At the r2SCAN+rVV10 level, a free-standing (110) film of 6 cation layers cut from rutile (P42/mnm) TiO2 (2×1 cell, bare, doped with 2 La for Ti and 1 O vacancy per 38 Å² cell, dopants in the middle layers) (remark: not checked against measurements) shows a mean doping-induced bond-vector change in cation layer 1 from the surface, averaged over both faces of 0.02 Å, a mean doping-induced bond-vector change in cation layer 2 from the surface, averaged over both faces of 0.08 Å and a mean doping-induced bond-vector change in cation layer 3 from the surface, averaged over both faces of 0.81 Å.
At the r2SCAN+rVV10 level, a free-standing (111) film of 6 cation layers cut from polar orthorhombic (Pca21) ZrO2 (polar axis c, 1×2 cell, with 2 × (OH⁻ added on the positive face and H⁺ added on the negative face), doped with 2 Al for Zr and 1 O vacancy per 92 Å² cell, dopants in the outermost cation layer at the polarization's negative face) (remark: not checked against measurements; includes a lasting rearrangement of the host) shows an average bond-vector change from doping in cation layer 1, counting from the positively polarized face of 0.00 Å, an average bond-vector change from doping in cation layer 2, counting from the positively polarized face of 0.00 Å, an average bond-vector change from doping in cation layer 3, counting from the positively polarized face of 0.00 Å, an average bond-vector change from doping in cation layer 4, counting from the positively polarized face of 0.02 Å, an average bond-vector change from doping in cation layer 5, counting from the positively polarized face of 0.06 Å and an average bond-vector change from doping in cation layer 6, counting from the positively polarized face of 0.39 Å.
At the r2SCAN+rVV10 level, a slab model of the monoclinic HfO$_{2}$ ($\bar{1}$11) surface (P21/c, free-standing, 6 cation layers) (bare, doped with 1 N for O and 1 F for O per 44 Å² cell, dopants in the middle layers) (remark: not checked against measurements) shows a mean doping-induced bond-vector change in cation layer 1 from the surface, averaged over both faces of 0.03 Å, a mean doping-induced bond-vector change in cation layer 2 from the surface, averaged over both faces of 0.04 Å and a mean doping-induced bond-vector change in cation layer 3 from the surface, averaged over both faces of 0.07 Å.
At the r2SCAN+rVV10 level, a free-standing (001) film of 6 cation layers cut from polar orthorhombic (Pca21) Hf0.5Zr0.5O2 (polar axis c, Hf and Zr in alternate planes, 1×2 cell, with 2 × (OH⁻ added on the positive face and H⁺ added on the negative face), doped with 2 Dy for Hf and 1 O vacancy per 53 Å² cell, dopants in the outermost cation layer at the polarization's positive face) (remark: not checked against measurements; includes a lasting rearrangement of the host) shows an average bond-vector change from doping in cation layer 1, counting from the positively polarized face of 0.49 Å, an average bond-vector change from doping in cation layer 2, counting from the positively polarized face of 0.19 Å, an average bond-vector change from doping in cation layer 3, counting from the positively polarized face of 0.06 Å, an average bond-vector change from doping in cation layer 4, counting from the positively polarized face of 0.02 Å, an average bond-vector change from doping in cation layer 5, counting from the positively polarized face of 0.01 Å and an average bond-vector change from doping in cation layer 6, counting from the positively polarized face of 0.00 Å.